First-principles data

[LDA on r²SCAN+rVV10 geometries] W/o-Hf0.5Zr0.5O2/W stack in short circuit ((001)-oriented Pca2_1 film, (110)-oriented metal), 8-cation-plane ordered alloy film, W (bcc) strained to match, abrupt contacts, up-polarized single-domain state, P vs. cubic fluorite, top contact with 1/2 added N per terminal cation (remark: not checked against measurements): out-of-plane E-field in the film (negative if depolarizing) = 2.2 MV/cm
[PBEsol on r²SCAN+rVV10 geometries] TiN/o-Hf0.5Zr0.5O2/TiN stack in short circuit ((001)-oriented Pca2_1 film, Ti-terminated (111) electrodes), 8 cation planes thick, ordered alloy, rock-salt TiN strained to fit the film, abrupt single-domain model, polarization counted from cubic fluorite, with 1/2 O removed and 1/2 F added for each outermost cation at its top interface, polarized toward the top interface (remark: not checked against measurements): out-of-plane E-field in the film (negative if depolarizing) = -0.5 MV/cm
[TASK on r²SCAN+rVV10 geometries] capacitor at V = 0 (film: wurtzite Al0.67Sc0.33N (0001), both electrodes: TiN (111) with Ti termination), 8 cation planes thick, ordered alloy with zigzag chains of the rarer cation, rock-salt TiN strained to fit the film, single domain, with Al in place of the metal of the electrode's first plane at its top interface, polarized toward the top interface (remark: not checked against measurements; the electrode is strained by up to 5.6%): out-of-plane E-field in the film (negative if depolarizing) = 6.7 MV/cm